monoclinic ordered Si0.75Ge0.25O2 in C2, neutral Li_i, 24-atom simulation cell, with respect to the elemental phases
functional: RPBE
remark: doubtful: it includes the strain energy of another functional's geometry
formation enthalpy: -0.28 eV